AlMn₂Na₅F₁₂ (#14) by HSE06, on the structure from r2SCAN+U -> electronic permittivity 1.96
AlGeO₃ (#12) by HSE06 -> electronic permittivity 3.44, lowest optical vibration at Γ 144 cm⁻¹, highest vibration at Γ, with the longitudinal shift 899 cm⁻¹
TiAlLiO₄ (#19) by r2SCANh -> electronic permittivity 3.64, lowest optical vibration at Γ 143 cm⁻¹, highest vibration at Γ, with the longitudinal shift 900 cm⁻¹
IrB (iridium monoboride) (#216) by HSE06+D3 -> electronic permittivity 41.35, lowest optical vibration at Γ 651 cm⁻¹, highest vibration at Γ, with the longitudinal shift 691 cm⁻¹